NdP (space group Fm3̄m, no. 225) was studied in DFT (r2SCAN), where its nearest-neighbour bond length d(Nd–P) equals 2.95 Å.
Within DFT (r2SCAN), the (0001) surface of Ta10Ga6C (space group P-31m) (ending in half a plane of Ta over Ta3Ga3) is found to have a surface energy of 2.40 J/m².